DFT results

## Al2AsSb in P4/mmm, at 1 GPa
PBEsol results
remark: doubtful
mean Fermi velocity ⟨vF⟩: 6.334 10⁵ m/s

## NiCu in Cmmm
PBEsol results
mean Fermi velocity ⟨vF⟩: 3.433 10⁵ m/s

## beta-TiPt
revPBE results
remark: doubtful
mean Fermi velocity ⟨vF⟩: 3.771 10⁵ m/s

## SnBi in Pm-3m
PBE results
mean Fermi velocity ⟨vF⟩: 12.61 10⁵ m/s
E − E(Cmce): 47.89 meV per atom

## IrAl3 in P-6m2
PBEsol results
remark: doubtful
mean Fermi velocity ⟨vF⟩: 5.619 10⁵ m/s

## BaSnCSe in R3m, under 2 GPa pressure
SCAN results
mean Fermi velocity ⟨vF⟩: 2.235 10⁵ m/s

## TaCrCN in R3m
AM05 results
mean Fermi velocity ⟨vF⟩: 3.365 10⁵ m/s
maximum spin magnetic moment on a single atom: 1.960 Bohr magnetons

## Zn2Bi in P6/mmm
PBE results
mean Fermi velocity ⟨vF⟩: 11.38 10⁵ m/s

## WC-type WN, (0001) biaxial strain, ε∥ = +3%, ε⊥ = 0
PBE results
mean Fermi velocity ⟨vF⟩: 6.564 10⁵ m/s
elastic strain energy: 42.17 meV per atom
average in-plane stress (tensile positive): 21.41 GPa

## L12 Pt3Zn in Pm-3m
PBEsol results
remark: doubtful
mean Fermi velocity ⟨vF⟩: 4.011 10⁵ m/s

## AuGaSSe in Cm, ε_biax = +1% in the (001) plane
PBEsol+D3(BJ) results
mean Fermi velocity ⟨vF⟩: 2.621 10⁵ m/s

## AuAg in P-6m2
r2SCAN results
remark: doubtful
mean Fermi velocity ⟨vF⟩: 13.42 10⁵ m/s